Calculations on a Ga atom (bonded to 4 O; 3.26 Å from the defect) at interstitial H (charge +1; as a hydroxyl; nearest metals Zn at 2.4 Å, In at 2.5 Å, Zn at 2.6 Å, Ga at 3.3 Å and Ga at 3.7 Å) in low-density amorphous InGaZnO$_4$ (4.75 g/cm³) with r2SCAN (remark: not checked against measurements; a learned potential made the glass; without the cell's charged background, about 0.2 eV higher per unit of positive charge; with the core hole its sign may differ) yield an initial-state Ga 1s core-level shift (CLS) from the mean Ga binding energy in the defect-free film of -0.21 eV and an initial-state ΔBE(Ga 1s) vs. the same atom without the defect of 0.05 eV.